First-principles data

r2SCAN+rVV10 run on tetragonal BaTiO3(210) covered by tetragonal Nb5Te4(110) (remark: this method failed a lab check: work of separation) finished: work of separation = 0.844 J/m²
r2SCAN+rVV10 with HSE06 band edges run on chalcopyrite CaGeN2(110) with a rhombohedral Bi4Se3(0001) overlayer (remark: this method failed a lab check: a barrier's change between two metals on one substrate) finished: electron barrier = 2.60 eV, hole barrier = 1.41 eV
r2SCAN meta-GGA run on CoSi/Ga2AsSb(110) contact finished: interface energy = 1.58 J/m²
r2SCAN+rVV10 run on hexagonal Ru(0001) covered by orthorhombic Cu2SnTe3(101) finished: work of separation = 2.43 J/m², shortest distance across = 2.57 Å, contact potential = -0.966 eV
r2SCAN+rVV10 run on marcasite-type CuSe2(010) covered by cubic CoSi2(111) finished: work of separation = 1.37 J/m², shortest distance across = 2.34 Å, contact potential = -0.0220 eV
r2SCAN+rVV10 run on pyroxene-type BiGaO3(001) covered by tetragonal MnIr(110) (remark: this method failed a lab check: work of separation) finished: work of separation = 1.71 J/m²
r2SCAN meta-GGA run on WAlSi (P3212) finished: bulk modulus = 206 GPa
r2SCAN+rVV10 run on orthorhombic BaGeO3(001) covered by tetragonal ZrSiS(001) finished: shortest distance across = 2.31 Å, interface dipole = 1.77 eV
r2SCAN+rVV10 with HSE06 band edges run on cubic GaN(100) on top of rock-salt MgO(100) finished: valence offset (film less substrate) = 1.67 eV, conduction offset (film less substrate) = -2.02 eV; vs experiment: the interface of MgO with GaN: valence band offset 1.06 eV (in size, (0001) face, MgO on GaN(0001), photoemission), conduction band offset 3.3 eV (in size, (0001) face, MgO on GaN(0001), photoemission)
r2SCAN+rVV10 with HSE06 band edges run on cubic Dy2O3(110) on top of cubic Cs2SnCl6(110) (remark: 4f levels left out) finished: valence offset (film less substrate) = 1.79 eV, conduction offset (film less substrate) = 3.36 eV
r2SCAN+rVV10 with HSE06 band edges run on R-3c PrAlO3(10-14) on Fd-3m Si(110) (remark: 4f levels left out) finished: valence offset (film less substrate) = -3.94 eV, conduction offset (film less substrate) = 0.388 eV
r2SCAN meta-GGA run on HfTiN2 (P4/mmm) finished: calculated band gap = 0.00 eV